Calculated properties

We ran HISS on the (010) surface of InAl4P2As3 (space group No. 8) (8.0 Å film) and found that its electron affinity χ is 3.99 eV.
When the (110) surface of Ca2AuBi (space group Fm-3m) (5.3 Å film) is calculated with LAK, the electron affinity χ is 3.09 eV.
We ran DFT-HSE06 on the (100) surface of perovskite SrHfS3 (space group Pnma) (3.5 Å film) and found that its electron affinity χ is 4.13 eV.
We ran DFT-HSE06 on the (11-20) surface of TlCdSbBr6 (space group No. 149) (10.7 Å film) and found that its electron affinity χ is 3.49 eV.
We ran rev-vdW-DF2 on the (110) surface of Li3NbO4 (space group No. 31) (8.5 Å film) and found that its electron affinity χ is 1.66 eV.
When the (100) surface of Y5SbBi4 (space group No. 87) (9.8 Å film) is calculated with DFT-r2SCAN, the electron affinity χ is 3.97 eV.
We ran r²SCAN+D3(BJ)-ATM on the (010) surface of BaCaSi (space group No. 62) (12.5 Å film) and found that its electron affinity χ is 2.37 eV.
We ran DFT-r2SCAN on the (001) surface of Li2O (space group No. 136) (9.2 Å film) and found that its electron affinity χ is 1.44 eV.
We ran r²SCAN+SOC on the (11-20) surface of HgGeS (space group No. 156) (5.3 Å film) and found that its electron affinity χ is 4.30 eV.
We ran DFT-HSE06 on the (110) surface of Pb4SnSeTe4 (space group I4mm) (12.7 Å film) and found that its electron affinity χ is 3.44 eV.
When the (101) surface of BaNiAuP (space group P4/nmm) (3.7 Å film) is calculated with GAM, the electron affinity χ is 3.96 eV.
We ran DFT-r2SCAN on the (100) surface of Cs2OsCl5Br (space group No. 107) (3.6 Å film) and found that its electron affinity χ is 4.77 eV.